Relaxed structures from a DFT study of B2H6 adsorbed on amorphous HfO2 with 6.7 F per nm²

They can include metastable forms and reference structures, such as a clean host or a free molecule. Learned potentials proposed many of the starting structures, and made any amorphous part.

A slab (B2F8H12Hf28O55), relaxed in r2SCAN+rVV10 with the first 49 atoms held:
105
Lattice="11.0452 0 0 -0.3012 10.8186 0 0 0 34" pbc="T T F"
H 3.936 6.808 5
O 4.146 7.473 5.655
H 0.503 1.544 6.021
H 2.618 3.776 6.006
O 1.034 0.885 6.479
O 1.971 3.436 6.627
H 6.892 8.544 6.691
O 1.544 9.102 6.869
O 9.528 8.735 7.066
Hf 3.057 7.979 7.209
H 4.377 10.627 7.22
O 2.018 6.307 7.3
O 4.565 9.685 7.311
O 6.901 8.257 7.61
Hf -0.088 9.996 7.559
O 10.165 4.413 7.75
Hf 2.333 1.742 7.914
O 4.261 1.958 7.916
Hf 1.026 4.792 7.981
H 6.879 6.044 7.958
O 9.872 0.572 8.287
O 6.962 5.309 8.578
O 7.571 2.533 8.751
Hf 8.725 8.243 8.782
O 1.72 0.124 8.932
Hf 5.617 9.168 9.042
O 1.548 3.061 9.13
Hf 8.717 4.309 9.109
O 3.958 7.954 9.117
Hf 5.618 2.347 9.356
O 9.403 6.454 9.389
O 10.53 9.066 9.431
O 5.564 0.263 9.567
Hf 8.797 1.012 9.78
O 7.66 9.826 9.836
O 0.983 5.385 9.872
O 5.046 4.194 9.951
O 6.887 7.56 9.973
O 9.74 2.813 10.215
Hf 6.206 5.764 10.69
O 1.466 8.172 10.661
Hf 0.733 10.249 10.7
Hf -0.152 6.857 10.828
Hf 0.517 3.438 10.92
O 7.726 4.499 10.956
O 4.279 2.079 11.061
O 6.846 1.814 11.203
Hf 3.387 7.977 11.179
O 5.192 9.052 11.168
O 9.948 0.184 11.262
O 0.978 1.494 11.351
O 4.183 6.146 11.361
Hf 5.163 0.321 11.65
O 10.293 5.044 11.609
O 2.769 10.189 11.581
Hf 4.039 3.959 11.817
O 9.402 8.12 11.823
Hf 7.387 8.712 11.753
O 2.054 4.097 12.186
O 6.864 6.837 12.387
O 6.699 10.461 12.545
Hf 7.391 3.184 12.599
O 5.779 4.404 12.657
O 0.411 9.89 12.731
O 0.405 6.849 12.932
Hf 10.732 1.059 12.994
O -0.038 3.142 13.229
O 2.975 8.086 13.236
O 8.797 1.782 13.317
O 4.431 0.133 13.541
O 3.802 2.731 13.542
Hf 10.305 5.124 13.595
O 8.317 4.721 13.764
Hf 10.12 8.609 13.773
Hf 2.222 10.106 13.753
O 7.858 8.649 13.933
O 1.531 1.175 14.029
O 6.421 1.934 14.006
Hf 1.92 3.293 14.123
Hf 7.786 0.264 14.216
Hf 7.491 6.597 14.241
O 9.505 10.507 14.336
O 3.317 5.16 14.381
Hf 1.909 6.851 14.403
O 9.487 6.81 14.62
O 0.854 5.015 14.84
F 5.483 7.112 14.779
Hf 4.633 1.598 14.922
O 0.953 8.603 14.865
F 3.343 0.008 15.637
F 6.316 0.14 15.682
H 10.169 2.472 15.84
F 5.22 3.509 15.803
Hf 4.636 5.488 15.782
F 2.875 2.629 15.866
F 6.783 5.537 15.909
H 8.313 3.327 16.053
F 3.176 7.048 16.053
H 8.503 1.315 16.281
B 9.112 2.348 16.37
B 8.44 3.624 17.346
H 9.073 4.622 17.448
H 9.235 2.596 17.64
F 4.236 5.279 17.622
H 7.396 3.459 17.882

A slab (B2F8H12Hf28O55), relaxed in r2SCAN+rVV10 with the first 49 atoms held:
105
Lattice="11.0452 0 0 -0.3012 10.8186 0 0 0 34" pbc="T T F"
H 3.936 6.808 5
O 4.146 7.473 5.655
H 0.503 1.544 6.021
H 2.618 3.776 6.006
O 1.034 0.885 6.479
O 1.971 3.436 6.627
H 6.892 8.544 6.691
O 1.544 9.102 6.869
O 9.528 8.735 7.066
Hf 3.057 7.979 7.209
H 4.377 10.627 7.22
O 2.018 6.307 7.3
O 4.565 9.685 7.311
O 6.901 8.257 7.61
Hf -0.088 9.996 7.559
O 10.165 4.413 7.75
Hf 2.333 1.742 7.914
O 4.261 1.958 7.916
Hf 1.026 4.792 7.981
H 6.879 6.044 7.958
O 9.872 0.572 8.287
O 6.962 5.309 8.578
O 7.571 2.533 8.751
Hf 8.725 8.243 8.782
O 1.72 0.124 8.932
Hf 5.617 9.168 9.042
O 1.548 3.061 9.13
Hf 8.717 4.309 9.109
O 3.958 7.954 9.117
Hf 5.618 2.347 9.356
O 9.403 6.454 9.389
O 10.53 9.066 9.431
O 5.564 0.263 9.567
Hf 8.797 1.012 9.78
O 7.66 9.826 9.836
O 0.983 5.385 9.872
O 5.046 4.194 9.951
O 6.887 7.56 9.973
O 9.74 2.813 10.215
Hf 6.206 5.764 10.69
O 1.466 8.172 10.661
Hf 0.733 10.249 10.7
Hf -0.152 6.857 10.828
Hf 0.517 3.438 10.92
O 7.726 4.499 10.956
O 4.279 2.079 11.061
O 6.846 1.814 11.203
Hf 3.387 7.977 11.179
O 5.192 9.052 11.168
O 9.948 0.183 11.263
O 0.977 1.494 11.351
O 4.184 6.146 11.361
Hf 5.159 0.319 11.646
O 10.298 5.044 11.621
O 2.768 10.19 11.577
Hf 4.042 3.96 11.816
O 9.401 8.121 11.822
Hf 7.387 8.714 11.751
O 2.058 4.094 12.181
O 6.86 6.841 12.387
O 6.696 10.463 12.543
Hf 7.395 3.183 12.6
O 5.783 4.402 12.655
O 0.411 9.892 12.731
O 0.401 6.856 12.935
Hf 10.732 1.059 12.994
O -0.033 3.141 13.235
O 2.982 8.094 13.233
O 8.8 1.779 13.319
O 4.427 0.143 13.536
O 3.809 2.732 13.542
Hf 10.306 5.12 13.61
O 8.31 4.73 13.757
Hf 10.123 8.607 13.772
Hf 2.222 10.11 13.752
O 7.861 8.655 13.931
O 1.532 1.177 14.03
O 6.435 1.941 14.031
Hf 1.929 3.296 14.118
Hf 7.785 0.256 14.215
Hf 7.489 6.602 14.24
O 9.51 10.51 14.344
O 3.335 5.167 14.367
Hf 1.916 6.856 14.397
O 9.485 6.811 14.625
O 0.882 5.029 14.826
F 5.484 7.123 14.782
Hf 4.634 1.595 14.924
O 0.958 8.607 14.863
F 3.343 0.008 15.637
F 6.284 0.101 15.65
H 10.048 3.457 15.743
F 5.219 3.51 15.811
Hf 4.636 5.493 15.781
F 2.876 2.632 15.865
F 6.776 5.541 15.907
H 8.03 3.171 16.054
F 3.175 7.048 16.052
H 8.628 1.193 16.228
B 9.184 3.587 16.551
B 8.257 2.156 16.844
H 8.997 4.609 17.118
H 9.307 2.634 17.462
H 7.362 2.069 17.616
F 4.224 5.277 17.619

A slab (B2F8H12Hf28O55), relaxed in r2SCAN+rVV10 with the first 49 atoms held:
105
Lattice="11.0452 0 0 -0.3012 10.8186 0 0 0 34" pbc="T T F"
H 3.936 6.808 5
O 4.146 7.473 5.655
H 0.503 1.544 6.021
H 2.618 3.776 6.006
O 1.034 0.885 6.479
O 1.971 3.436 6.627
H 6.892 8.544 6.691
O 1.544 9.102 6.869
O 9.528 8.735 7.066
Hf 3.057 7.979 7.209
H 4.377 10.627 7.22
O 2.018 6.307 7.3
O 4.565 9.685 7.311
O 6.901 8.257 7.61
Hf -0.088 9.996 7.559
O 10.165 4.413 7.75
Hf 2.333 1.742 7.914
O 4.261 1.958 7.916
Hf 1.026 4.792 7.981
H 6.879 6.044 7.958
O 9.872 0.572 8.287
O 6.962 5.309 8.578
O 7.571 2.533 8.751
Hf 8.725 8.243 8.782
O 1.72 0.124 8.932
Hf 5.617 9.168 9.042
O 1.548 3.061 9.13
Hf 8.717 4.309 9.109
O 3.958 7.954 9.117
Hf 5.618 2.347 9.356
O 9.403 6.454 9.389
O 10.53 9.066 9.431
O 5.564 0.263 9.567
Hf 8.797 1.012 9.78
O 7.66 9.826 9.836
O 0.983 5.385 9.872
O 5.046 4.194 9.951
O 6.887 7.56 9.973
O 9.74 2.813 10.215
Hf 6.206 5.764 10.69
O 1.466 8.172 10.661
Hf 0.733 10.249 10.7
Hf -0.152 6.857 10.828
Hf 0.517 3.438 10.92
O 7.726 4.499 10.956
O 4.279 2.079 11.061
O 6.846 1.814 11.203
Hf 3.387 7.977 11.179
O 5.192 9.052 11.168
O 9.957 0.181 11.254
O 0.983 1.498 11.357
O 4.18 6.145 11.362
O 10.297 5.042 11.61
O 2.768 10.19 11.582
Hf 5.167 0.324 11.652
Hf 4.034 3.957 11.819
O 9.401 8.119 11.82
Hf 7.384 8.709 11.754
O 2.047 4.093 12.195
O 6.861 6.837 12.389
O 6.699 10.457 12.548
Hf 7.39 3.185 12.604
O 5.775 4.401 12.657
O 0.411 9.891 12.73
O 0.401 6.856 12.932
Hf 10.732 1.061 12.983
O 2.974 8.089 13.236
O 8.797 1.773 13.302
O -0.045 3.141 13.252
O 4.43 0.131 13.543
O 3.791 2.726 13.543
Hf 10.303 5.126 13.596
O 8.316 4.729 13.754
Hf 10.121 8.601 13.767
Hf 2.223 10.104 13.751
O 7.864 8.65 13.933
O 6.417 1.927 13.993
O 1.514 1.17 14.051
Hf 1.914 3.295 14.14
Hf 7.784 0.267 14.217
Hf 7.492 6.593 14.244
O 9.512 10.507 14.338
O 3.316 5.158 14.385
Hf 1.911 6.852 14.407
O 9.488 6.81 14.625
O 0.856 5.031 14.839
F 5.476 7.108 14.763
Hf 4.634 1.598 14.922
O 0.952 8.606 14.867
F 3.341 0.006 15.638
F 6.323 0.16 15.692
F 5.227 3.512 15.794
Hf 4.641 5.487 15.782
F 2.892 2.623 15.873
F 6.784 5.557 15.921
H 8.689 1.584 16.019
F 3.18 7.053 16.051
H 10.642 0.925 16.239
H 0.031 2.937 16.384
B 9.462 1.07 16.786
B 10.945 1.939 17.024
H 9.184 0.061 17.349
F 4.23 5.279 17.62
H 9.786 1.985 17.668
H 0.724 1.567 17.788
